DFT results

r2SCAN run on RbEu4F10 (I4/mmm) finished: N(EF) = 1.08 per eV per atom
r2SCAN run on TiAgIn (Cmcm) finished: N(EF) = 0.42 per eV per atom
r2SCAN run on Al2 Au5 Sn2 (P-1, No. 2) finished: N(EF) = 0.35 per eV per atom
r2SCAN run on Y5CuAg4 (P4/mmm) finished: N(EF) = 0.56 per eV per atom